Calculations on the copper silver zinc oxide Cu5AgZnO8 in Immm with LDA (remark: doubtful: it includes the strain energy of another functional's geometry) yield a ΔE_mix vs. Fm-3m Cu6ZnO8 and Fm-3m Ag6ZnO8 of 3.708 meV/atom.
With MACE-MPA-0 (machine-learned potential), we obtain for the copper silver zinc oxide Cu2Ag4ZnO8 in I4/mmm (remark: doubtful: the cell and its end members may not have kept one structure) a ΔE_mix vs. Fm-3m Cu6ZnO8 and Fm-3m Ag6ZnO8 of -8.006 meV/atom.